K2VO(SO4)2 in Cc, no. 9; r2SCAN+U+rVV10; crystallographic density D_x 2.88 g/cm3; decomposition energy ΔE_d (compound minus competing phases) 25 meV atom⁻¹